formula	space group	case	theory	remark	result
Mg₃SOSe	Cc	-	SevenNet-l3i5 (machine-learned potential)	-	volume per atom 19.8 A^3/atom
MgGeAs₂O₈	C2/m	-	DFT-r2SCAN	-	electron effective mass 0.40 m₀
Cd₂Rb₂F₄BrCl	I4mm	-	DFT-r2SCAN	-	volume per atom 23.6 A^3/atom
CoLi₂Sr₂O₂S₂	I4/mmm	+1.5% axial strain in the [001] direction	DFT-PBEsol	without LO-TO splitting	highest optical phonon frequency at Γ 576 cm^-1